When Ta on Al's site in zinc-blende AlAs [F-43m] (neutral, 2 unpaired electrons, 1e20 defects/cm³) is calculated with HSE06 (partly with r²SCAN force constants) + T-matrix and Boltzmann transport (remark: the same calculation in r2SCAN missed its lab check; leaves out scattering by the defect's spin or reorientation), the mean phonon scattering rate at 0.5 THz due solely to defect-induced IFC changes is 0.014 ns⁻¹, the mean phonon scattering rate at 1 THz due solely to defect-induced IFC changes is 0.26 ns⁻¹, the mean phonon scattering rate at 1.5 THz due solely to defect-induced IFC changes is 1.6 ns⁻¹, the mean phonon scattering rate at 2 THz due solely to defect-induced IFC changes is 8.5 ns⁻¹, the mean phonon scattering rate at 3 THz due solely to defect-induced IFC changes is 51 ns⁻¹ and the mean phonon scattering rate at 4 THz due solely to defect-induced IFC changes is 28 ns⁻¹. When an isolated neutral Be–Ti atom pair (collision: head-on, energy: CM frame, electronic state: lowest found) is calculated with scalar-relativistic PBE0 (remark: not checked against measurements), the r_min at 1 eV is 1.727 Å, the r_min at 3 eV is 1.509 Å, the r_min at 10 eV is 1.146 Å, the r_min at 30 eV is 0.913 Å, the r_min at 100 eV is 0.677 Å and the r_min at 300 eV is 0.4596 Å. We ran DFT (r2SCAN) on an O vacancy holding one H in amorphous In-Ga-Zn oxide (In:Ga:Zn = 4:1:1) (charge -1, with H bonded to Zn at 1.64 Å, In at 1.95 Å, and 2.35 Å from the nearest O) (remark: a learned potential made the glass; this method's wavenumbers just missed their lab check) and found that its top harmonic frequency among the H vibrations is 1676 cm-1 and its H Bader charge is -0.49 e. We ran TASK on V_O + 2 H near the a-HfO2/a-InGaZn4O7 interface (within non-crystalline InGaZn4O7, 0.6 Å from interface no. 1) (remark: one site in one model; shallow levels aren't counted; the passivant doesn't stay bonded at the defect; a nearby site is lower; a lower state of another sort isn't counted) and found that its lowest-formation-energy charge state with the Fermi level at the valence band edge of amorphous InGaZn4O7 is 4 e and its thermodynamically stable charge state for E_F at the a-InGaZn4O7 CBM is 2 e. When the aqueous equilibrium [Cd(H2O)7]²⁺ + C5H7O2⁻ ⇌ [Cd(C5H7O2)(H2O)5]⁺ + 2 H2O (ligand, in any protonation state: acetylacetonate) is calculated with ωB97M-V/SMD//B3LYP-D4 with no outer waters (remark: this method missed its lab check; the method's mean absolute error on like measurements is 8.1 log units), the base-10 logarithm of the binding constant K at 25 °C is 9.2 and the standard Gibbs energy of reaction (Δ_rG°) at 25 °C is -52.8 kJ/mol. We ran r²SCAN+rVV10 on 4-atom Ag cluster on CH3-covered Si(111) with full coverage of one CH3 on each top-layer Si atom (best structure from the search, no reaction with the substrate) (remark: this method missed its lab check) and found that its binding energy per atom relative to isolated adatoms (positive = bound) is 1.20 eV, its E_(N−1) + E_1 − E_N (adsorbed clusters and isolated adatom) is 2.02 eV, its excess energy per atom relative to the bulk metal is 1.72 eV, its E_b/n relative to isolated gas-phase atoms (positive = bound) is 1.45 eV and its splitting energy into 2-atom + 2-atom adsorbed clusters is 1.32 eV. We ran hybrid DFT (HSE06) on substitutional F at the O site in amorphous InGaZnO4 (½F2 and ½O2 reservoirs, electron chemical potential at the CBM, O site with Ga/Zn/In bonds of 1.89/1.95/2.12 Å in the defect-free cell) (remark: a learned potential made the glass; not checked against measurements; one site in one model) and found that its formation energy in charge state +1 is -0.87 eV and its formation energy in charge state -1 is 1.80 eV. When a Ga atom (neighbours O at 1.85, 1.87, 1.93 and 1.95 Å; H at 1.77 Å; nearest metal Ga at 3.02 Å; 1.77 Å from the defect) at interstitial H (charge 0; as H on metal; nearest metals Ga at 1.8 Å, Ga at 1.9 Å, Ga at 2.4 Å, Ga at 2.9 Å and Ga at 3.0 Å) in Ga2O3 (amorphous) is calculated with DFT (r2SCAN) (remark: a learned potential made the glass; the structure isn't a minimum in HSE06; this method's Ga and In couplings were 30 to 70% too small in two measured radicals; the isotropic part lacks core polarization; this form is never the stable one in HSE06), the isotropic component of the ⁶⁹Ga hyperfine coupling tensor is 147 MHz, the smallest-magnitude principal value of the ⁶⁹Ga hyperfine tensor is 116 MHz, the ⁶⁹Ga hyperfine tensor eigenvalue of second-largest magnitude is 120 MHz and the ⁶⁹Ga hyperfine principal value (largest in magnitude) is 205 MHz. When SiClI2* ⟶ SiClI* + I* at the Si-terminated (011) facet of PtSi (lattice constants b < a < c) is calculated with r²SCAN+rVV10//rev-vdW-DF2 (remark: not checked against measurements; a bond is so stretched that an adsorbate may be little more than its pieces), the energy change of the surface reaction, each species adsorbed on its own is -0.19 eV. We ran r²SCAN+rVV10 on a shorted GaN thin-film capacitor (wurtzite structure, (0001) orientation) with TiB2(0001) electrodes terminated by titanium (8 cation planes thick, AlB2-type TiB2 strained to fit the film, abrupt single-domain model, at the interface that the polarization points toward) (remark: not checked against measurements; the electrode is strained by up to 5.2%; the film reconstructed here) and found that its areal number density of film N to electrode Ti contacts is 34.2 per nm², its shortest contact distance between film N and electrode Ti atoms is 2.30 Å, its avg. contact length, film N to electrode Ti is 2.31 Å, its areal number density of film Ga to electrode Ti contacts is 34.2 per nm², its shortest contact distance between film Ga and electrode Ti atoms is 3.00 Å and its avg. contact length, film Ga to electrode Ti is 3.01 Å. When the dissociation of adsorbed CH3NH2 into adsorbed CH3 and NH2 on the Si-terminated C54 TiSi2(111) surface is calculated with optB88-vdW//rev-vdW-DF2 (remark: the same calculation in rev-vdW-DF2 missed its lab check), the activation barrier relative to the adsorbed reactant is 1.79 eV and the E_TS relative to the gas-phase reactant is 0.92 eV. We ran LAK on r²SCAN geometries on a Zn atom (neighbours O at 1.91, 1.92, 1.95 and 1.98 Å; nearest metal Zn at 2.81 Å; 2.4 Å from the defect) at interstitial H (charge +1; as a hydroxyl; nearest metals Zn at 2.4 Å, In at 2.5 Å, Ga at 2.5 Å, Ga at 2.5 Å and Zn at 2.6 Å) in amorphous In-Ga-Zn oxide (In:Ga:Zn = 2:1:2) (remark: such values missed their lab check; a learned potential made the glass) and found that its ⁶⁷Zn NMR quadrupolar coupling parameter C_Q is 17.1 MHz and its quadrupolar asymmetry parameter η_Q is 0.86. We ran DD-PBE0 on one F atom replacing one O atom in amorphous In-Ga-Zn oxide (In:Ga:Zn atomic ratio 3:2:1) (O site, original bond lengths 1.97 Å (Ga) and 2.12, 2.19, 2.22 Å (In), Fermi energy at the CBM, relative to ½F2 and ½O2) (remark: a learned potential made the glass; not checked against measurements; one site in one model) and found that its formation energy in charge state +1 is -0.74 eV and its formation energy in charge state -1 is 1.39 eV. We ran scalar-relativistic r²SCAN on an isolated neutral S–Sb atom pair (spin-polarized (unrestricted), lowest state found) and found that its mean-square total spin ⟨S²⟩ at a distance of 0.25 Å is 0.75, its mean-square total spin ⟨S²⟩ at a distance of 0.3 Å is 0.75, its mean-square total spin ⟨S²⟩ at a distance of 0.35 Å is 0.75, its mean-square total spin ⟨S²⟩ at a distance of 0.4 Å is 0.76, its mean-square total spin ⟨S²⟩ at a distance of 0.45 Å is 3.75 and its mean-square total spin ⟨S²⟩ at a distance of 0.5 Å is 3.75. When vanadium replacing Ga in 3C-gallium phosphide is calculated with DD-RSH-CAM (remark: this method missed its lab check), the max. stable charge state q is 0.00 e and the minimum stable charge q_min is -1 e. When initially bare Ni(100), after adsorbing 8.3 H per nm² (0.96 nm² cell) is calculated with r²SCAN+rVV10 (remark: this method missed its lab check on level shifts), the Φ is 5.08 eV and the work function change relative to the unmodified surface is 0.03 eV.